Formula; Symmetry; Theory; Unscreened free-electron (Drude) plasma energy [eV]; Lowest principal unscreened plasma frequency [eV]; Lowest volume plasmon energy Ep [eV]; Localized surface plasmon resonance quality factor −ε1/ε2 at 633 nm; Solar absorptivity of the opaque material [%]; Visible light transmission (VLT) through a 10 nm film [%]
MgRh3In2; P-3m1, no. 164; r2SCAN; 4.35; 3.42; 15.07; 0.02; 44; 25